First-principles data

When thermally activated (plasma-free) ALD of WSi$_2$ on tetragonal WSi$_2$(112) with Si termination, half-cycles in the order WF$_6$, SiH$_3$N(CH$_3$)$_2$ (doses: 10 Pa for 2 s then 100 Pa for 10 s, with 5 s purges) is calculated with a mean-field microkinetic model on r2SCAN+rVV10//rev-vdW-DF2 (worse than guessing on published processes) (remark: this model missed its lab check; some by-products' volatility is assumed; saturation is unsure, as dense layers rebuild the surface; no growth of WSi2, with solid WC favoured; that may be false, as this functional puts deposition too far uphill; not yet steady), the net Si GPC at 100 °C is 0.00 atoms/nm² and the net W GPC at 100 °C is 0.00 atoms/nm². When thermal ALD of TiSi2 on Si-terminated C54-TiSi2(111) from TiCpCl3, then SiCl4, then H2 (doses: 10 Pa for 2 s then 100 Pa for 10 s then 100 Pa for 10 s, with 5 s purges) is calculated with a mean-field microkinetic model on optB88-vdW//rev-vdW-DF2 (worse than guessing on published processes) (remark: this model missed its lab check; the model has no sink for the precursor's carbon, so any that stays limits growth; saturation is unsure, as dense layers rebuild the surface; no growth of TiSi2, with solid TiCl3 favoured; that may be false, as this functional puts deposition too far uphill), the net Si GPC at 100 °C is -0.21 atoms/nm² and the net Ti GPC at 100 °C is -0.11 atoms/nm². We ran a mean-field microkinetic model on optB88-vdW//rev-vdW-DF2 (worse than guessing on published processes) on thermal-mode ALD of TaSi$_2$, step 1 TaI$_5$, step 2 SiH$_4$, on the Si-terminated TaSi$_2$(10$\bar{1}$2) growth surface (doses: 10 Pa for 2 s then 100 Pa for 10 s, with 5 s purges) (remark: this model missed its lab check; growth from the precursor alone may be false; saturation is unsure, as dense layers rebuild the surface; no growth of TaSi2; that may be false, as this functional puts deposition too far uphill; the outcome rests on a by-product's vapour pressure, which is very unsure) and found that its net Si GPC at 200 °C is 0.12 atoms/nm² and its net Ta GPC at 200 °C is 0.060 atoms/nm².